DFT results

With DFT-PBEsol, we obtain for ordered Ga0.5Al1.5O3 [R32] a total energy with respect to the R3-ordered phase of 2.004 meV per atom.